DFT results

Formula, Symmetry, System, Method, Remark, Substitution energy E_sub [eV]
In3Te4, P-43m, "Bi substituting for In, 1 in 12", HSE06 hybrid DFT, -, 0.84
delafossite silver indium oxide, -, "Al atom occupying an Ag lattice site (Al_Ag), 1 in 16", DFT-LDA, doubtful: it includes the strain energy of another functional's geometry, -2.04
hexagonal tungsten molybdenum carbide (W4MoC5), "P-6m2, no. 187", "Ti atom occupying a W lattice site (Ti_W) (site 1 of 2), 1 in 16", BEEF-vdW, doubtful: it includes the strain energy of another functional's geometry, 0.13
Mg6ZnAl, C2/m, "Li substituting for Zn, 1 in 4", DFT (PBEsol), -, -0.09
rhombohedral MgSnGe2O6, "R3, no. 146", "Ga atom occupying a Ge lattice site (Ga_Ge) (site 2 of 2), 1 in 8", r2SCAN meta-GGA, -, 0.67
monoclinic magnesium cadmium zinc selenide (MgCd3Zn2Se6), "Cm, no. 8", "S atom occupying a Se lattice site (S_Se) (site 4 of 6), 1 in 18", DFT (PBEsol), -, -0.27
YCuSe2, P21/c, "Hf substituting for Y, 1 in 8", MS1, doubtful: it includes the strain energy of another functional's geometry, 2.93
hexagonal Hf4SnC2Bi, "P-6m2, no. 187", "Al atom occupying a Sn lattice site (Al_Sn), 1 in 4", PET-OMat-S (machine-learned potential), -, 0.29
tetragonal barium hafnium nitride (BaHfN2), "P4/nmm, no. 129", "Ti atom occupying a Hf lattice site (Ti_Hf), 1 in 8", r2SCAN meta-GGA, doubtful, 0.32
Te2As2S, -, "Nb atom occupying a Te lattice site (Nb_Te) (site 1 of 2) in a sheet, 1 in 12", DFT (PBEsol), -, -0.16
cubic intermetallic PtCu3, "Pm-3m, no. 221", "Co atom occupying a Pt lattice site (Co_Pt), 1 in 8", HSE06 hybrid DFT, doubtful: it includes the strain energy of another functional's geometry, 0.59
TaNbMo2, P4/mmm, "W substituting for Ta, 1 in 8", HSE06 hybrid DFT, -, 0.18
Y6ScInN8, P2/m, "Si substituting for N (site 3 of 4), 1 in 16", r2SCAN+D3(BJ), -, 5.46
purple plague (AuAl2), Fm-3m, "Re substituting for Au, 1 in 16", MACE-MPA-0 (machine-learned potential), -, 1.94
hexagonal magnesium copper phosphide (Mg2Cu3P), "P63/mmc, no. 194", "As atom occupying a P lattice site (As_P), 1 in 6", DFT (PBEsol), -, 0.36
Ca3NSb, P63/mmc, "As substituting for Sb, 1 in 6", DFT-LDA, doubtful: it includes the strain energy of another functional's geometry, 0.21
rhombohedral Cr2AlC (chromium aluminium carbide), "R3m, no. 160", "Ti atom occupying a Cr lattice site (Ti_Cr) (site 2 of 2), 1 in 14", DFT (PBEsol), -, -1.03
trigonal indium gallium arsenide (InGa3As4), "P3m1, no. 156", "Pb atom occupying an In lattice site (Pb_In), 1 in 4", PBEsol+D3, doubtful: it includes the strain energy of another functional's geometry, 1.20
orthorhombic InGaAsSb, "Pmn21, no. 31", "Al atom occupying a Ga lattice site (Al_Ga), 1 in 8", HSE06 hybrid DFT, -, -0.29
rock salt titanium monocarbide, "Fm-3m, no. 225", "Cu atom occupying a Ti lattice site (Cu_Ti), 1 in 16", DFT (PBEsol), -, 6.20
orthorhombic SrCO3 (strontium carbonate), "Imm2, no. 44", "B atom occupying a C lattice site (B_C), 1 in 8", DFT (PBEsol), -, -0.34
BaPt4Ge12, Im-3, "Ag substituting for Pt, 1 in 8", PET-MAD-S 1.6 (machine-learned potential), -, 1.95
hexagonal titanium niobium germanide (Ti3Nb2Ge3), "P63/mcm, no. 193", "Hf atom occupying a Ti lattice site (Hf_Ti), 1 in 12", DFT (PBEsol), -, -0.18
MgNiP, P63/mmc, "B substituting for P, 1 in 8", HSE06 hybrid DFT, doubtful, 2.07